First-principles data

Bi3PS3 (P21/m), (100) surface, ending in S over Bi
functional: r²SCAN+rVV10
displacement of surface sulfur atoms away from the middle of the slab: -0.07 Å

ordered Hf0.75Ti0.25O2 (P-1, no. 2), N_O defect, site 2i at 0.04 0.03 0.62, in the growth that favours it most
functional: r²SCAN with HSE06 band edges
remark: further charges may be stable
formation energy (E_F = E_g/2): 1.87 eV

HfO2 (Pca21, no. 29), migration of the chromium interstitial, polar orthorhombic, q=0, unpaired electrons: 2
functional: DFT-r2SCAN
remark: If the spin changes on the way, to 4 unpaired electrons, the barrier in r2SCAN could be as low as 1.75 eV; If the spin changes on the way, to 4 unpaired electrons, the barrier in HSE06 could be as low as 1.60 eV
[0 0 1] migration barrier: 2.30 eV
E_m in the (0 1 0) plane (upper bound): 2.51 eV
upper limit of the migration energy for three-dimensional diffusion: 3.48 eV

TiNiCuIn (F-43m), (110) surface, ending in TiNiCuIn over TiNiCuIn
functional: DFT-r2SCAN
directionally averaged tensile surface stress: 2.3 N/m

Sr3AlSb3 (Cmce), Sr vacancy, site 8f at 0 0.19 0.15, in the growth that favours it most
functional: r²SCAN+rVV10 with HSE06 band edges
remark: further charges may be stable
formation energy (E_F = E_g/2): 1.63 eV

Mg4Se3S (Pmn21), (010) surface, ending in Mg2Se2 over Mg2SeS, from the bulk band edges
functional: DFT-HSE06
conduction band minimum below the vacuum level: 3.1 eV

Sn(PF6)F (P1, no. 1), Cu_i defect, in the growth that favours it most
functional: r²SCAN+rVV10 with HSE06 band edges
remark: further charges may be stable
defect formation energy at the valence band maximum (q = +3): -3.28 eV
defect formation energy at the valence band maximum (q = +2): -2.76 eV
defect formation energy at the valence band maximum (q = +1): -1.23 eV
defect formation energy at the valence band maximum (q = 0): 3.42 eV
defect formation energy at the valence band maximum (q = -1): 7.33 eV

ZnxPd1−xS (x = 0.733) (F-43m, no. 216), configurationally random alloy
functional: DFT-r2SCAN
average volume per atom: 19 Å³ per atom

delafossite YCuO2 (R-3m, no. 166), C_O defect, in the growth that favours it most
functional: r²SCAN with HSE06 band edges
defect formation energy at the valence band maximum (q = +4): 6.99 eV
defect formation energy at the valence band maximum (q = +3): 7.28 eV
defect formation energy at the valence band maximum (q = +1): 8.68 eV
defect formation energy at the valence band maximum (q = 0): 8.50 eV
defect formation energy at the valence band maximum (q = -1): 10.69 eV
defect formation energy at the valence band maximum (q = -2): 13.58 eV

Y10RhAl3 (P63/mmc, no. 194), (10-10) surface, top layer a half layer of Y, then Y
functional: DFT-r2SCAN
directionally averaged tensile surface stress: 1.3 N/m

PtSe2 (R-3m, no. 166)
functional: r²SCAN+rVV10
ionization potential of the 2D sheet: 5.96 eV
depth of the monolayer conduction band minimum below the vacuum level: 4.39 eV
layer thickness between outermost atomic planes: 2.65 Å
layer strain upon isolation from the bulk: -0.2 %
bulk interlayer spacing: 5.76 Å
closest interlayer contact distance: 3.77 Å

Ba2As2S5 (Pca21, no. 29), (210) surface, top layer Ba (out of Ba4S2), then S, S (out of AsS3), a half layer of S, AsS2 (out of AsS3), AsS2, Ba3S2 (out of Ba4S2) and As, from the bulk band edges
functional: DFT-HSE06
conduction band minimum below the vacuum level: 3.0 eV

sinoite (Si2N2O), Al_Si–O_N
functional: DFT-r2SCAN
metastable (0/-1) thermodynamic transition level above the valence band edge: 5.28 eV

Ba2TiS4 (Pnma, no. 62), Ho_Ba defect, site 4c at 0.02 0.25 0.17, in the growth that favours it most
functional: r²SCAN+rVV10 with HSE06 band edges
remark: further charges may be stable
defect formation energy at the valence band maximum (q = +1): -0.55 eV
defect formation energy at the valence band maximum (q = 0): 1.93 eV
defect formation energy at the valence band maximum (q = -1): 5.21 eV

MgIrAsO6 (P-31c, no. 163), (0001) surface, top layer a half layer of Mg, then 3 O
functional: DFT-r2SCAN
directionally averaged tensile surface stress: -3.5 N/m

BaPdS2 (Cmcm, no. 63), V_S defect
functional: DFT-HSE06
remark: further charges may be stable
(+1/0) thermodynamic transition level above the valence band edge: 0.60 eV
(+1/0) thermodynamic transition level below the conduction band edge: 0.60 eV

Ba2IrIn (Cm, no. 8)
functional: r²SCAN+rVV10
magnetic moment: 0.1 μB per atom

InGaZnO4 (P2/m, no. 10), Al_Ga–Al_Ga, an ordered alloy
functional: DFT-HSE06
E_bind (> 0 is attractive) for Al_Ga (q = 0) + Al_Ga (q = 0) ⇌ (Al_Ga–Al_Ga) (q = 0): -0.01 eV

BiCuMgS3 (P21/m, no. 11), (10-1) surface, top layer Bi, then S
functional: DFT-r2SCAN
electron work function: 3.4 eV

Ca5Bi3O12 (P-62m, no. 189)
functional: DFT-r2SCAN
first-neighbor distance r(Bi–O): 2.10 Å
first-neighbor distance r(Ca–O): 2.31 Å

CuMgInTe3 (Cm, no. 8), Mg_Cu defect
functional: DFT-HSE06
(+1/0) thermodynamic transition level above the valence band edge: 1.40 eV
(+1/0) thermodynamic transition level below the conduction band edge: 0.02 eV

CaTaO2N (Pmc21, no. 26), (110) surface, top layer O (out of Ca2ON), then Ta, ON, Ca2N (out of Ca2ON) and O, from the bulk band edges
functional: DFT-HSE06
ionisation energy: 4.3 eV

ZnIn2Te3Se (P1, no. 1), F_Se defect, in the growth that favours it most
functional: r²SCAN+rVV10 with HSE06 band edges
defect formation energy at the valence band maximum (q = +1): 0.59 eV
defect formation energy at the valence band maximum (q = 0): 1.81 eV
defect formation energy at the valence band maximum (q = -1): 2.31 eV
defect formation energy at the valence band maximum (q = -2): 4.30 eV
defect formation energy at the valence band maximum (q = -3): 6.34 eV

CuHgSeBr (Pmma, no. 51), Se_Br defect, site 2e at 0.25 0 0.49
functional: r²SCAN+rVV10 with HSE06 band edges
remark: further charges may be stable
(0/-1) thermodynamic transition level above the valence band edge: 0.49 eV
(0/-1) thermodynamic transition level below the conduction band edge: 1.32 eV